Simulation summary

At the r2SCAN+rVV10 and r2SCAN level, AgAlGeSe$_{4}$ [No. 82] shows a maximum longitudinal piezoelectric coefficient e$_{33}$* of 0.18 C/m², a maximum longitudinal piezoelectric coefficient d$_{33}$* of 3.9 pC/N, a maximum shear piezoelectric response d$_{shear}$ of 7.9 pC/N, a hydrostatic piezoelectric strain coefficient (magnitude) of 0.0 pC/N, a maximum longitudinal piezoelectric voltage coefficient g$_{33}$* of 47.8 mV m/N and a largest squared thickness coupling factor of 0.6 %.
At the r2SCAN+U and HSE06 level, K2VO(P2O7) [P4bm] shows a maximum longitudinal piezoelectric coefficient e$_{33}$* of 0.25 C/m², a maximum longitudinal piezoelectric coefficient d$_{33}$* of 6.3 pC/N, a maximum shear piezoelectric response d$_{shear}$ of 12.1 pC/N, a hydrostatic piezoelectric strain coefficient (magnitude) of 4.5 pC/N, a maximum longitudinal piezoelectric voltage coefficient g$_{33}$* of 137 mV m/N and a largest squared thickness coupling factor of 3.0 %.
According to r2SCAN+rVV10 and r2SCAN, ordered MoTe$_{0.5}$Se$_{1.5}$ [No. 156] has a maximum longitudinal piezoelectric coefficient e$_{33}$* of 0.16 C/m², a maximum longitudinal piezoelectric coefficient d$_{33}$* of 3.4 pC/N, a maximum shear piezoelectric response d$_{shear}$ of 2.7 pC/N, a hydrostatic piezoelectric strain coefficient (magnitude) of 3.2 pC/N, a maximum longitudinal piezoelectric voltage coefficient g$_{33}$* of 51.7 mV m/N and a largest squared thickness coupling factor of 0.8 %.
At the r2SCAN meta-GGA level, SrGeS$_{2}$ [No. 6] shows a maximum longitudinal piezoelectric coefficient e$_{33}$* of 0.52 C/m², a maximum longitudinal piezoelectric coefficient d$_{33}$* of 8.4 pC/N, a maximum shear piezoelectric response d$_{shear}$ of 15.2 pC/N, a hydrostatic piezoelectric strain coefficient (magnitude) of 4.5 pC/N, a maximum longitudinal piezoelectric voltage coefficient g$_{33}$* of 76.7 mV m/N and a largest squared thickness coupling factor of 1.8 %.
At the r2SCAN meta-GGA level, Pr(HCO$_{2}$)$_{3}$ (praseodymium(III) formate) [No. 160] shows a maximum longitudinal piezoelectric coefficient e$_{33}$* of 0.36 C/m², a maximum longitudinal piezoelectric coefficient d$_{33}$* of 6.1 pC/N, a maximum shear piezoelectric response d$_{shear}$ of 11.9 pC/N, a hydrostatic piezoelectric strain coefficient (magnitude) of 2.4 pC/N, a maximum longitudinal piezoelectric voltage coefficient g$_{33}$* of 96.5 mV m/N and a largest squared thickness coupling factor of 2.0 %.
According to r2SCAN meta-GGA, chalcopyrite AgGaS2 [I-42d] has a maximum longitudinal piezoelectric coefficient e$_{33}$* of 0.29 C/m², a maximum longitudinal piezoelectric coefficient d$_{33}$* of 5.9 pC/N, a maximum shear piezoelectric response d$_{shear}$ of 13.5 pC/N, a hydrostatic piezoelectric strain coefficient (magnitude) of 0.0 pC/N, a maximum longitudinal piezoelectric voltage coefficient g$_{33}$* of 71.3 mV m/N and a largest squared thickness coupling factor of 1.0 %.
At the r2SCAN+U and HSE06 level, TiV$_{3}$O$_{8}$ [No. 1] shows a maximum longitudinal piezoelectric coefficient e$_{33}$* of 0.53 C/m², a maximum longitudinal piezoelectric coefficient d$_{33}$* of 3.3 pC/N, a maximum shear piezoelectric response d$_{shear}$ of 4.6 pC/N, a hydrostatic piezoelectric strain coefficient (magnitude) of 1.2 pC/N, a maximum longitudinal piezoelectric voltage coefficient g$_{33}$* of 17.3 mV m/N and a largest squared thickness coupling factor of 0.5 %.
According to r2SCAN meta-GGA, Y3Si6N11 [P4bm] has a maximum longitudinal piezoelectric coefficient e$_{33}$* of 1.48 C/m², a maximum longitudinal piezoelectric coefficient d$_{33}$* of 4.9 pC/N, a maximum shear piezoelectric response d$_{shear}$ of 8.8 pC/N, a hydrostatic piezoelectric strain coefficient (magnitude) of 5.5 pC/N, a maximum longitudinal piezoelectric voltage coefficient g$_{33}$* of 43.1 mV m/N and a largest squared thickness coupling factor of 6.5 %.